Formula	Symmetry	Case	Functional	Result
hexagonal Nb3S4	P63/m	N_S center (6-fold site), on 1 of 16 sublattice sites	r2SCAN+D3(BJ)-ATM	density of states within about 0.4 eV of the Fermi level 0.398 states/eV per atom
tetragonal Fe3MnSe4	P-42m	In_Mn center, on 1 of 4 sublattice sites	GGA-PBEsol	density of states within about 0.4 eV of the Fermi level 0.917 states/eV per atom; spin polarisation near the Fermi level -26.06 %; net spin moment of the cell 3.384 μB; largest spin moment on one atom 2.557 μB
tetragonal Mn2Sc2CSi2 (100)	I4/mmm	5.7-Å-thick slab	HSE	density of states within about 0.2 eV of the Fermi level 0.366 states/eV per atom; spin polarisation near the Fermi level 21.07 %; largest spin moment on one atom 3.542 μB
La8Bi4SbTe3	R-3m	neutral Bi vacancy (site 2 of 2), 32-atom cell, from the pure elements	GGA-PBEsol	formation energy 3.29 eV